First-principles data

KO₅TaTi (#62)
functional: r²SCAN
calculated density: 4.89 g cm⁻³
E_hull (compound itself excluded from the hull): 44 meV per atom
cohesive energy (E_coh): 6.50 eV per atom

CrReB4 (Pmma)
functional: r²SCAN
calculated density: 9.05 g cm⁻³
E_hull (compound itself excluded from the hull): 72 meV per atom
cohesive energy (E_coh): 6.25 eV per atom
density of states at the Fermi level: 0.29 per eV per atom

Ca₅O₁₃V₃ (#176)
functional: r2SCAN+U
calculated density: 3.21 g cm⁻³
E_hull (compound itself excluded from the hull): 9 meV per atom

Co3Al2Si3O12 (Ia-3d)
functional: r2SCAN+U
calculated density: 4.48 g cm⁻³
E_hull (compound itself excluded from the hull): 13 meV per atom

CaNb₆O₁₈Y₆ (#148)
functional: r²SCAN
calculated density: 5.37 g cm⁻³
E_hull (compound itself excluded from the hull): 99 meV per atom
cohesive energy (E_coh): 6.92 eV per atom

Cd₃Te₄Zn (#31)
functional: r2SCAN+rVV10
calculated density: 5.77 g cm⁻³
E_hull (compound itself excluded from the hull): 6 meV per atom
cohesive energy (E_coh): 2.48 eV per atom

MgMo₂O₆ (#136)
functional: r2SCAN+rVV10
calculated density: 5.34 g cm⁻³
E_hull (compound itself excluded from the hull): 51 meV per atom
cohesive energy (E_coh): 5.79 eV per atom

KO₃Ti₂ (#164)
functional: GGA-PBEsol
calculated density: 4.51 g cm⁻³
E_hull (compound itself excluded from the hull): 122 meV per atom
density of states at the Fermi level: 0.40 per eV per atom

alpha-GeSe (Pnma)
functional: r2SCAN+rVV10
calculated density: 5.32 g cm⁻³
E_hull (compound itself excluded from the hull): 29 meV per atom
cohesive energy (E_coh): 3.59 eV per atom
observed: density = 5.6 g/cm³, cohesive energy = 642 kJ/mol (heats of formation)

AsSc₃Te (#62)
functional: GGA-PBEsol
calculated density: 5.24 g cm⁻³
E_hull (compound itself excluded from the hull): -1 meV per atom
density of states at the Fermi level: 0.80 per eV per atom

MnNi₄Zr (#216)
functional: r²SCAN
calculated density: 8.24 g cm⁻³
E_hull (compound itself excluded from the hull): -4 meV per atom
cohesive energy (E_coh): 4.98 eV per atom
density of states at the Fermi level: 0.62 per eV per atom

AsMnRb (#129)
functional: r2SCAN+rVV10
calculated density: 4.56 g cm⁻³
E_hull (compound itself excluded from the hull): -138 meV per atom
cohesive energy (E_coh): 3.11 eV per atom

CsF₂NbO₅W (#31)
functional: r2SCAN+rVV10
calculated density: 5.61 g cm⁻³
E_hull (compound itself excluded from the hull): 16 meV per atom
cohesive energy (E_coh): 6.03 eV per atom

Co4Ge3As (Pm)
functional: r²SCAN
calculated density: 8.43 g cm⁻³
E_hull (compound itself excluded from the hull): 18 meV per atom
cohesive energy (E_coh): 4.30 eV per atom
density of states at the Fermi level: 0.13 per eV per atom

Nb₃SbSe₆ (#182)
functional: r2SCAN+rVV10
calculated density: 6.39 g cm⁻³
E_hull (compound itself excluded from the hull): 53 meV per atom
cohesive energy (E_coh): 4.79 eV per atom
density of states at the Fermi level: 0.04 per eV per atom

Sr-122 (#139)
functional: r²SCAN
calculated density: 5.80 g cm⁻³
E_hull (compound itself excluded from the hull): -72 meV per atom
cohesive energy (E_coh): 4.02 eV per atom
density of states at the Fermi level: 0.08 per eV per atom
observed: density = 6.098 g/cm³ (ThCr2Si2 type, single crystal, 250 K, single-crystal x-ray diffraction)

CsHf2Ta5Bi (P4/nmm)
functional: r2SCAN+rVV10
calculated density: 12.11 g cm⁻³
E_hull (compound itself excluded from the hull): 44 meV per atom
cohesive energy (E_coh): 6.58 eV per atom
density of states at the Fermi level: 1.08 per eV per atom

HLi₂O₄V (#4)
functional: r2SCAN+rVV10
calculated density: 2.58 g cm⁻³
E_hull (compound itself excluded from the hull): 37 meV per atom
cohesive energy (E_coh): 4.99 eV per atom

NiPtTa (#40)
functional: r²SCAN
calculated density: 16.51 g cm⁻³
E_hull (compound itself excluded from the hull): 1 meV per atom
cohesive energy (E_coh): 6.68 eV per atom
density of states at the Fermi level: 0.38 per eV per atom

decafluorobiphenyl (#43)
functional: r2SCAN+rVV10
calculated density: 2.16 g cm⁻³
E_hull (compound itself excluded from the hull): 326 meV per atom
cohesive energy (E_coh): 5.44 eV per atom

AgBiCuS₄Sb (#31)
functional: r2SCAN+D4
calculated density: 5.78 g cm⁻³
E_hull (compound itself excluded from the hull): 35 meV per atom

Al₂CaGeTb₂Te₈ (#11)
functional: r2SCAN+rVV10
calculated density: 5.28 g cm⁻³
E_hull (compound itself excluded from the hull): 31 meV per atom

GaO₃Sc (#12)
functional: r²SCAN
calculated density: 4.59 g cm⁻³
E_hull (compound itself excluded from the hull): 0 meV per atom
cohesive energy (E_coh): 6.05 eV per atom

N₈Zr₇ (#42)
functional: r²SCAN
calculated density: 6.54 g cm⁻³
E_hull (compound itself excluded from the hull): 49 meV per atom
cohesive energy (E_coh): 7.05 eV per atom
density of states at the Fermi level: 0.23 per eV per atom